Computed values

compound  space group  theory  valence spin splitting [meV]  valence spin splitting coefficient α [eV Å]  conduction spin splitting [meV]  conduction spin splitting coefficient α [eV Å]
C12H12F12  P-1  r²SCAN + SOC  0.00  0.00  0.00  0.00